DFT results

[r²SCAN] TiN [Fm3̄m], mode I cleavage on (100) (remark: this method missed its lab check; leaves out plastic flow and lattice trapping): Griffith mode-I fracture toughness = 1.27 MPa m^0.5
[r²SCAN] MoSi2 [I4/mmm], cleavage on the (111) plane, C11b structure (remark: this method missed its lab check; leaves out plastic flow and lattice trapping): Griffith mode-I fracture toughness (lowest over the crack front's directions) = 1.46 MPa m^0.5, Griffith mode-I fracture toughness (highest over the crack front's directions) = 1.54 MPa m^0.5